Simulation summary

We ran DFT-r2SCAN on NaAcO2 [R-3m, #166] and found that its density is 6.93 g/cm³, its energy relative to competing phases is 42 meV per atom and its cohesive energy (E_coh) is 5.33 eV per atom.
When Tc3O8Cl2 [C2/m] is calculated with r²SCAN+rVV10, the density is 3.80 g/cm³, the energy relative to competing phases is 8 meV per atom and the cohesive energy (E_coh) is 4.86 eV per atom.
We ran r²SCAN+U+rVV10 on CoFeO2(OH)2 [Pmc2_1, #26] and found that its density is 4.39 g/cm³ and its energy relative to competing phases is 53 meV per atom.
When CuZnSiB3S8 [P-4, #81] is calculated with DFT-r2SCAN, the density is 3.21 g/cm³, the energy relative to competing phases is 35 meV per atom and the cohesive energy (E_coh) is 4.31 eV per atom.
When NbVB3 [Cmcm, #63] is calculated with DFT-r2SCAN, the density is 6.39 g/cm³, the energy relative to competing phases is 9 meV per atom, the cohesive energy (E_coh) is 6.76 eV per atom and the D(EF) is 0.36 per eV per atom.
When VBr3 (vanadium tribromide) [C2/c, #15] is calculated with r²SCAN+U+rVV10, the density is 4.27 g/cm³ and the energy relative to competing phases is 30 meV per atom. In the lab, VBr3 (BiI3 type, R-3) shows a density of 4.2 g/cm³ (298 K, pycnometer).
We ran DFT-r2SCAN on Mg3B2N4 [P2/c, #13] and found that its density is 1.93 g/cm³, its energy relative to competing phases is 40 meV per atom and its cohesive energy (E_coh) is 5.16 eV per atom.
We ran DFT-r2SCAN on LaOs3B2 [P6/mmm, #191] (ISPIN = 1) and found that its density is 14.64 g/cm³, its cohesive energy (E_coh) is 7.07 eV per atom and its D(EF) is 0.56 per eV per atom.
When LiFe2F5 [Fddd] is calculated with r²SCAN+U, the density is 3.26 g/cm³.
When KBaYF6 [F-43m, #216] is calculated with DFT-r2SCAN, the density is 3.00 g/cm³, the energy relative to competing phases is 175 meV per atom and the cohesive energy (E_coh) is 5.26 eV per atom.
We ran DFT-r2SCAN on V6O13 (hexavanadium tridecaoxide) [C2/m, #12] and found that its density is 3.95 g/cm³, its energy relative to competing phases is -15 meV per atom, its cohesive energy (E_coh) is 6.01 eV per atom and its D(EF) is 0.23 per eV per atom. Experiment gives V6O13 (C2/m) a density of 3.91 g/cm³.
We ran DFT-r2SCAN on Ag2NiSnS4 [I-42m, #121] and found that its density is 4.88 g/cm³ and its cohesive energy (E_coh) is 3.48 eV per atom.
When (PCl4)(Cl2)(Br3) [P1, #1] is calculated with r²SCAN+D4, the density is 2.50 g/cm³ and the energy relative to competing phases is 46 meV per atom.
We ran DFT-PBE on Gd7O3N5 [Cm] and found that its density is 8.35 g/cm³, its energy relative to competing phases is 47 meV per atom and its cohesive energy (E_coh) is 6.25 eV per atom.
We ran DFT-PBE on K2O2 (dipotassium peroxide) [Cmce, #64] and found that its density is 2.31 g/cm³, its energy relative to competing phases is -29 meV per atom and its cohesive energy (E_coh) is 3.04 eV per atom.
We ran DFT-r2SCAN on K2LiIrO6 [Fm-3m] and found that its density is 4.87 g/cm³ and its cohesive energy (E_coh) is 3.89 eV per atom.